First-principles data

At the PBE0 level, a substitutional S impurity at the O site adjacent to a substitutional S impurity at the O site in m-HfO₂ (remark: the host may rearrange around S_O–S_O(+8); S_O–S_O(+8) may not be converged; a level of S_O–S_O may be missing) shows a pairing energy for (S_O–S_O)[8+] from S_O[4+] + S_O[4+] (isolated defects minus complex) of -1.54 eV.
According to r²SCAN with HSE06 band edges, a vacancy on the Hf sublattice in Hf₇Ca₂O₁₆ in R3̄, #148 (at (0.0, 0.37, 0.89), Wyckoff 18f) has an emission FWHM at 300 K for electron capture in charge state -3 of 0.72 eV.
According to r²SCAN+rVV10 with HSE06 band edges, a Ge antisite on the Cd site in Cd₂Ge₂As₃P in C2, #5 (under the most favorable growth conditions for the defect) (remark: further charges may be stable) has a defect formation enthalpy with the Fermi energy at midgap of 1.10 eV.
At the HSE06 hybrid DFT level, a vacancy on the Li sublattice in In₂Li₂SiSe₆ in Cc, #9 (Wyckoff site 4a, x = 0, y = 0.1, z = 0) (remark: further charges may be stable) shows a (0/−) charge transition level above the VBM of 0.39 eV and a (0/−) charge transition level below the CBM of 2.06 eV.
According to r2SCAN meta-GGA, the melilite-type Be₂Pr₂GeO₇ (201) surface (outermost layer 2 O, subsurface O) (remark: 4f levels left out) has an ESS − EV (filled surface states) of 0.37 eV, an onset of empty surface states below the bulk CB edge of 0.50 eV and an azimuthally averaged tensile surface stress of 1.4 N/m.
According to r2SCAN meta-GGA, the PdNiBa₆ (101̄1) surface in P3̄1c, #163 (outermost layer half a layer of Ni, subsurface Ba) has an outward shift δz of outer Ni atoms with respect to mid-slab of -1.44 angstrom.
At the r²SCAN with HSE06 band edges level, a substitutional Mn impurity at the Ge site in GeSe₂O₆ in Pa3̄, #205 (remark: further charges may be stable) shows a N_unpaired (q = 0) of 3, a N_unpaired (q = -1) of 4 and a N_unpaired (q = -2) of 5.
According to r²SCAN+rVV10 with HSE06 band edges, InAsS3 in Cmc21 has a p-type pinning level above the valence band edge of 0.26 eV and a depth of the n-type pinning level below EC of 0.63 eV.